DFT results

We ran DFT-r2SCAN on a N_i center in Cu2O [Pn-3m] (remark: this charge state isn't settled) and found that its distance from the N atom to its nearest neighbour, Cu (charge +1) is 1.92 Å, its distance from the N atom to its nearest neighbour, Cu (charge 0) is 1.86 Å, its distance from the N atom to its nearest neighbour, Cu (charge -1) is 1.86 Å and its distance from the N atom to its nearest neighbour, Cu (charge -2) is 1.84 Å.